## Hg11Ga4As4Br16 [C2/m]
r2SCAN+rVV10 results
computed minimum direct band gap with spin-orbit coupling: 1.89 eV

## orthorhombic In<sub>12</sub>Ga<sub>4</sub>Ir<sub>2</sub>O<sub>15</sub> [#34]
r2SCAN meta-GGA results
computed minimum direct band gap with spin-orbit coupling: 1.83 eV

## cubic CsPbBO<sub>3</sub> [#198]
r2SCAN meta-GGA results
computed minimum direct band gap with spin-orbit coupling: 3.84 eV

## tetragonal SnF<sub>3</sub> [#132]
r2SCAN meta-GGA results
computed minimum direct band gap with spin-orbit coupling: 3.31 eV

## Bi2MgTiO6 [P4mm]
r2SCAN meta-GGA results
computed minimum direct band gap with spin-orbit coupling: 2.33 eV

## Rb2NaAlSb2 [#72]
r2SCAN+rVV10 results
computed minimum direct band gap with spin-orbit coupling: 1.55 eV

## monoclinic K<sub>2</sub>CdBiH [#11]
r2SCAN+rVV10 results
computed minimum direct band gap with spin-orbit coupling: 0.66 eV

## triclinic Rb<sub>2</sub>AuInI<sub>6</sub> [#1]
r2SCAN+rVV10 results
computed minimum direct band gap with spin-orbit coupling: 1.97 eV